With r2SCAN+rVV10, we obtain for monoclinic SrSn3Se4 [No. 6] a maximum phonon frequency of 205 cm-1, a maximum longitudinal phonon frequency at the Gamma point of 205 cm-1, an average phonon frequency of 107 cm-1, a first-moment Debye temperature of 206 K, a max. phononic bandgap width of 0 cm-1 and a ZPE of 20.0 meV/atom.